DFT results

When a hexagonal intermetallic PtPd(11-20) slab [No. 187] (4.1 Å film) is calculated with DFT (PBEsol), the WF is 5.13 eV.

When a thin film exposing the (010) face of intermetallic MgZrNi2 (about 10 Å thick (on the ordered crystal's own axes), with Cd for the outermost Mg) is calculated with hybrid DFT (HSE06), the WF is 3.90 eV.

When a trigonal copper zinc telluride CuZnTe2(11-20) slab [No. 156] (8.3 Å film) is calculated with PBEsol+D3(BJ), the WF is 5.27 eV.

We ran DFT (r2SCAN) on a cubic intermetallic YbGa(110) slab [No. 221] (7.5 Å film) and found that its WF is 3.66 eV.